Simulation summary

The Te_S defect (next to 2 Cu and 2 Ge) in orthorhombic Cu₂GeS₃ [Imm2] (on 1 of 15 sublattice sites) was studied in AM05 (remark: doubtful: it includes the strain energy of another functional's geometry), where its substitution energy equals 0.69 eV.